Calculated properties

r²SCAN predicts that Si: silicon with 1 C, 2 O and 2 H added, structure 0cd91a has an E − E_start of -8.64 eV.

r²SCAN gives the (102) surface of hafnium diphosphide (HfP2) (Pnma, No. 62) a γ_surf of 1.3 J m⁻².